DFT results

Formula, Case, Method, Remark, Result
short-circuited TiN(111)/ZrO2(001)/TiN(111) capacitor with a polar Pca2_1 film and Ti-terminated electrodes, "8 cation planes thick, rock-salt TiN strained to fit the film, abrupt single-domain model, polarization counted from cubic fluorite, with 1/2 H added for each outermost cation at its top interface, polarized toward the top interface", r2SCAN+rVV10, not checked against measurements, out-of-plane zero-field polarization of the structure in the film's middle (counted from cubic fluorite) 50.7 μC/cm²; electric displacement field in the film's middle 50.0 μC/cm²; out-of-plane strain in the film's middle (relative to the bulk at the same in-plane lattice) 0.2 %; mean out-of-plane polar cation-anion offset in the bulk 0.29 Å
a shorted capacitor of polar (Pca21) ZrO2 (111) between Ru(0001) electrodes, "6 cation planes thick, hcp Ru strained to fit the film, abrupt single-domain model, polarization counted from cubic fluorite, with 1/2 O removed and 1/2 N added for each outermost cation at its top interface, polarized toward the top interface", r2SCAN+rVV10, not checked against measurements, out-of-plane zero-field polarization of the structure in the film's middle (counted from cubic fluorite) 30.1 μC/cm²; electric displacement field in the film's middle 29.6 μC/cm²; out-of-plane strain in the film's middle (relative to the bulk at the same in-plane lattice) 0.1 %; mean out-of-plane polar cation-anion offset in the bulk 0.17 Å
wurtzite-type Zn0.67Mg0.33O(0001) capacitor with C-terminated TaC(111) electrodes at zero bias, "ferroelectric: 8 cation layers, single domain, ordering: zigzag minority-cation chains, electrodes: rock-salt TaC strained to the ferroelectric, interfaces: abrupt", r2SCAN+rVV10, "not checked against measurements; a band edge is near the Fermi level in r2SCAN+rVV10, so carriers may spill into the film", out-of-plane zero-field polarization of the structure in the film's middle (counted from the layered hexagonal structure) 87.4 μC/cm²; electric displacement field in the film's middle 91.3 μC/cm²
tetragonal (P4mm) KNbO3(001) sandwiched between short-circuited Fe(001) electrodes, "17 cation layers, KO-terminated, bcc Fe strained to match the film, abrupt interfaces, single domain", r2SCAN+rVV10, "not checked against measurements; carriers spilled into the film in r2SCAN+rVV10, so barriers and fields reflect a pinned band edge, not the interface", out-of-plane zero-field polarization of the structure in the film's middle 23.6 μC/cm²
wurtzite-type Al0.67Sc0.33N(0001) capacitor with Ti-terminated TiN(111) electrodes at zero bias, "8 ML (cation planes), minority cation in zigzag chains, rocksalt TiN strained in-plane to the film, sharp interfaces, single domain, interfacial metal layer of the top electrode replaced by Ta, P pointing away from the top interface", r2SCAN+rVV10, not checked against measurements; the electrode is strained by up to 5.6%; an electrode reconstructed, out-of-plane zero-field polarization of the structure in the film's middle (counted from the layered hexagonal structure) 112.2 μC/cm²; electric displacement field in the film's middle 115.1 μC/cm²; out-of-plane strain in the film's middle (relative to the bulk at the same in-plane lattice) 0.8 %
shorted capacitor of polar (Pca21) Hf0.5Zr0.5O2 (001) on Ti-ended TiN(111) and under Ir(111), "8 cation planes thick, ordered alloy, rock-salt TiN and fcc Ir strained to fit the film, abrupt single-domain model, polarization counted from cubic fluorite, polarized toward the top interface", r2SCAN+rVV10, not checked against measurements; the top electrode is strained by up to 6.9%, out-of-plane zero-field polarization of the structure in the film's middle (counted from cubic fluorite) 69.8 μC/cm²; electric displacement field in the film's middle 74.5 μC/cm²; out-of-plane strain in the film's middle (relative to the bulk at the same in-plane lattice) -0.7 %
"W/o-HfO2/W stack in short circuit ((001)-oriented Pca2_1 film, (110)-oriented metal)", "8 cation planes thick, bcc W strained to fit the film, abrupt single-domain model, polarization counted from cubic fluorite, with 1/2 N added for each outermost cation at its top interface, polarized away from the top interface", r2SCAN+rVV10, not checked against measurements, out-of-plane zero-field polarization of the structure in the film's middle (counted from cubic fluorite) 57.6 μC/cm²; electric displacement field in the film's middle 58.6 μC/cm²; out-of-plane strain in the film's middle (relative to the bulk at the same in-plane lattice) -0.2 %; mean out-of-plane polar cation-anion offset in the bulk 0.29 Å
"W/o-ZrO2/W stack in short circuit ((001)-oriented Pca2_1 film, (110)-oriented metal)", "8 cation planes thick, bcc W strained to fit the film, abrupt single-domain model, polarization counted from cubic fluorite, with 1 O removed for each outermost cation at its top interface, polarized away from the top interface", r2SCAN+rVV10, not checked against measurements, out-of-plane zero-field polarization of the structure in the film's middle (counted from cubic fluorite) 60.3 μC/cm²; electric displacement field in the film's middle 62.0 μC/cm²; out-of-plane strain in the film's middle (relative to the bulk at the same in-plane lattice) -0.3 %; mean out-of-plane polar cation-anion offset in the bulk 0.29 Å